Simulation summary

DFT-LDA gives MgHg$_{2}$STe$_{2}$ (Imm2) (+2% uniaxial deformation along [100]) a volume per atom of 29.4 Å3/atom.
MACE-MPA-0 (machine-learned potential) gives ordered Sn$_{0.75}$Si$_{0.25}$O$_{2}$ (Immm) (biaxial ε$_{∥}$ = +0.75%, (001) plane) a volume per atom of 11.5 Å3/atom.